First-principles data

Calculations on Al(C2H5)2(acac) adsorbed on Al/Cu-terminated η2-CuAl(001) (axes b < c < a) (acac: acetylacetonate) with rev-vdW-DF2 (remark: this method missed its lab check on binding energies) yield a harmonic free energy of adsorption at 10 Pa (200 °C) of -0.67 eV, a harmonic free energy of adsorption at 10 Pa (300 °C) of -0.32 eV and a harmonic free energy of adsorption at 10 Pa (400 °C) of 0.01 eV. Calculations on chd adsorbed on Al/Ru-terminated RuAl(110) (chd: 1,3-cyclohexadiene) with rev-vdW-DF2 (remark: this method missed its lab check on binding energies) yield a harmonic free energy of adsorption at 10 Pa (200 °C) of -0.78 eV, a harmonic free energy of adsorption at 10 Pa (300 °C) of -0.51 eV and a harmonic free energy of adsorption at 10 Pa (400 °C) of -0.23 eV. With rev-vdW-DF2, we obtain for AlH2(Me-amd) adsorbed on Al/Ni-terminated NiAl(110) (Me-amd: N,N'-dimethylacetamidinate) (remark: this method missed its lab check on binding energies) a harmonic free energy of adsorption at 10 Pa (400 °C) of -0.31 eV. Calculations on AlH2Cl adsorbed on Al/Cu-terminated θ-CuAl2(101) with optB88-vdW//rev-vdW-DF2 (remark: the same calculation in rev-vdW-DF2 missed its lab check on binding energies) yield a harmonic free energy of adsorption at 10 Pa (200 °C) of -0.21 eV, a harmonic free energy of adsorption at 10 Pa (300 °C) of 0.05 eV and a harmonic free energy of adsorption at 10 Pa (400 °C) of 0.30 eV.